DFT results

Compound; System; Method; Remark; Base-10 logarithm of the uptake rate on W(110) relative to HfO2 at 150 °C; Base-10 logarithm of the uptake rate on W(110) relative to HfO2 at 250 °C; Base-10 logarithm of the uptake rate on W(110) relative to HfO2 at 350 °C
bare tungsten(110) versus amorphous HfO2, OH coverage 6.7 nm⁻²; "initial uptake of tetrakis(dimethylamido)hafnium after the inhibitor N,N-dimethylaniline (100 Pa; a full layer wherever it stays), precursor pressure of 10 Pa"; transition-state theory on rev-vdW-DF2//r2SCAN+rVV10 (no better than guessing on published processes); "this method missed its lab check on sticking probabilities; first steps on ideal surfaces, not a film's selectivity; one patch of a glass that a learned potential made; this approach missed its lab check on selectivity; uptake on W(110) is rough"; -18.1; -16.7; -15.5